Simulation summary

crystal, space group, case, theory, remark, result
amorphous SiO2 with 4.1 OH/nm², -, "reaction O-H* + Hf(NEtMe)4 → O-Hf(NEtMe)3* + HNEtMe (Hf(NEtMe)4 = tetrakis(ethylmethylamido)hafnium) at a full inhibitor layer of bis(dimethylamino)dimethylsilane (bound by SiMe2(NMe2)2 + H* → SiC4H12N* + C2H7N; 2.1 per nm²), less one molecule per cell,, 1.45 nm² cell", r²SCAN+rVV10, one patch of a glass that a learned potential made; the reference layer relaxed to a lower form; the slab has a lower form, reacting H-N distance at the transition state 1.37 Å; reacting Hf-O distance at the transition state 2.96 Å; reacting O-H distance at the transition state 1.15 Å; reacting Hf-N distance at the transition state 2.12 Å
transition state for the gas-phase silylation reaction CuCl + SiHCl3 → Cu(SiCl3) + HCl, -, singlet path, ωB97X-D3(BJ), -, magnitude of the imaginary frequency 82 cm-1; Cu-Cl distance (additional bond between the two reactants) 2.17 Å; Cu-Cl Mayer bond order (additional bond between the two reactants) 0.69; total Hirshfeld charge on the first reactant's atoms 0.32 e
monoclinic (P21/c) Hf0.5Zr0.5O2 with Gd on 3.12% of the cation sites and Ta on 3.12% of the cation sites, -, "stress-free, one quasi-random Hf15Zr15GdTaO64 cell", GGA-PBEsol, not checked against measurements, energy relative to the polar Pca21 phase -52.0 meV per formula unit
solid Mo(C11H19N2)O2Cl (C11H19N2 has SMILES CC(C)(C)c1cc(C(C)(C)C)[n-]n1), -, "molecular crystal, space group Cc, 4 formula units per primitive cell", rev-vdW-DF2, -, shortest intermolecular Mo-O contact 2.63 Å
beta-Si3N4, "P63/m, #176", "interstitial H atom complexed with Ge replacing Si, charge +1, C1 symmetry", HSE06 at r²SCAN's lattice, -, bond length H-N (at the defect) 1.069 Å; distance H···N (to the nearest acceptor that the defect's H faces) 1.627 Å
freestanding nanosheet of polar Pmn2_1-phase HfO2 with (101) faces and 4 cation layers, -, "indexed on a 3.4 × 5.1 × 3.8 Å cell, bare, faces named by its polarization as cut", r²SCAN+rVV10, "not checked against measurements; the film left that phase as it relaxed, and what it became depends on the search; the k-mesh can miss a band edge", ionisation energy (polarization's positive face) 7.45 eV; ionisation energy (polarization's negative face) 7.45 eV; electron affinity (polarization's positive face) 3.25 eV; electron affinity (polarization's negative face) 3.25 eV; calculated band gap (counting any surface states) 4.20 eV
cubic AlRh, "Pm-3m, #221", "interstitial Cl atom, under 1 bar each of HCl and H2, if no compound forms", RPBE on rescaled r²SCAN geometries, "not checked against measurements; the small cell strains the interstitial, raising its energy", log10 of the solubility in Cl atoms per host atom (100 °C) -109.4; log10 of the solubility in Cl atoms per host atom (400 °C) -62.7; log10 of the solubility in Cl atoms per host atom (800 °C) -41.0
single gas-phase pair of neutral Si and Pb atoms, -, "lowest electronic state found, classical scattering by the repulsive part of the potential, by centre-of-mass energy", scalar-relativistic LDA, not checked against measurements, momentum-transfer cross section (at 100 eV) 4.16 Å²; momentum-transfer cross section (at 300 eV) 2.59 Å²; momentum-transfer cross section (at 1000 eV) 1.39 Å²; momentum-transfer cross section (at 3000 eV) 0.695 Å²
"NH2- and H-covered (10-10) face of GaN (one NH2 on each topmost gallium, one H on each topmost nitrogen)", -, "etch step *NH + HCl(g) → Cl (on 1 Ga) + *NH-H (HCl splitting its H-Cl bond), 0.99 nm² cell", transition-state theory on r²SCAN+rVV10, not checked against measurements; a barrierless path may exist; a higher saddle may lie on the way; the saddle covers only a later part of the step, "log10 of the rate of crossing the barrier in s⁻¹ (from the gas at 1 Torr, per free site, 25 °C) -18.1; log10 of the rate of crossing the barrier in s⁻¹ (from the gas at 1 Torr, per free site, 250 °C) -9.4; log10 of the rate of crossing the barrier in s⁻¹ (from the gas at 1 Torr, per free site, 600 °C) -4.7"
cleavage of the Si–N bond in the silicon nitride model cluster Si(NH2)3-NHSiH3 by aqueous HF2⁻ in the presence of NH4⁺, -, "3 further explicit waters, etchant at 1 mol/L, its parts already together, associative path", r²SCAN-D4/SMD//B3LYP-D4, this method missed its lab check, Gibbs energy of the product complex relative to the separated reactants (25 °C) -63.7 kJ/mol
tetragonal Mg4BaSi3, "P4/mmm, #123", r2SCAN structure, LAK + Boltzmann transport with a constant mean free path, "not checked against measurements; its Fermi surface is small, so slight doping could change this greatly", "transverse orbital magnetoresistance Δρ/ρ (averaged over three axes, with field times mean free path at 100 T nm) 3.4 %; transverse orbital magnetoresistance Δρ/ρ (averaged over three axes, with field times mean free path at 1000 T nm) 110 %; longitudinal orbital magnetoresistance Δρ/ρ (averaged over three axes, with field times mean free path at 100 T nm) 0.28 %; longitudinal orbital magnetoresistance Δρ/ρ (averaged over three axes, with field times mean free path at 1000 T nm) 1.9 %"
55.9° [110] asymmetric tilt grain boundary (-1 1 11)/(-7 7 5) in fcc Cu, -, -, RPBE, not checked against measurements; a lower structure may exist; sensitive to the k-points, grain boundary energy 0.46 J/m²
a-InGaZnO4 (cooling rate 3 K/ps), -, "O atom (bonded to 2 Ga and 1 Zn; 3.75 Å from the defect) at interstitial H (charge -1; as a hydroxyl; nearest metals Ga at 2.3 Å, Ga at 2.5 Å, In at 2.7 Å, In at 2.9 Å and Ga at 2.9 Å)", r²SCAN, "not checked against measurements; a learned potential made the glass; it may ionize in a larger cell; metals trap two of the electrons, and in HSE06 such forms are almost never as stable as charge +1; includes a lasting rearrangement of the glass; without the cell's charged background, about 0.2 eV higher per unit of positive charge; with the core hole its sign may differ", initial-state O 1s binding-energy shift (relative to its element's mean in the defect-free film) 0.35 eV; initial-state O 1s binding-energy shift (relative to the same atom without the defect) 0.04 eV
N on O's site in amorphous In-Ga oxide (In:Ga = 1:5), -, "at an O site originally bonded to Ga at 1.84 Å, Ga at 1.84 Å, Ga at 1.92 Å, Fermi level at the conduction band minimum, against ½N2 and ½O2", r²SCAN, "a learned potential made the glass; not checked against measurements, and a related check on crystals missed; a single hole may be bound too weakly; one site in one model", formation energy (charge 0) 4.18 eV
clean AlN(11-20) surface, -, "reaction Mg (adatom) + Al (top layer) → Mg (top layer) + Al (adatom) (an adatom's exchange into the top layer), 1.07 nm² cell", rev-vdW-DF2//r²SCAN+rVV10, not checked against measurements, reaction energy 0.57 eV
amorphous In-Ga-Zn oxide (In:Ga:Zn = 5:1:3), -, O atom (of those within 4 Å) whose 1s level changes most at an O vacancy holding one H (charge -1; with two electrons trapped on metals), HSE06 ΔSCF on r²SCAN geometries, "not checked against measurements; a learned potential made the glass; without the cell's charged background, about 0.2 eV higher per unit of positive charge; most sites may ionize in a larger cell; most sites are probably less stable than at charge +1", "core-level O 1s binding-energy shift (relative to its element's mean in the defect-free film, mean over 6 sites) -0.83 eV; core-level O 1s binding-energy shift (relative to its element's mean in the defect-free film, lowest of 6 sites) -1.54 eV; core-level O 1s binding-energy shift (relative to its element's mean in the defect-free film, highest of 6 sites) -0.16 eV"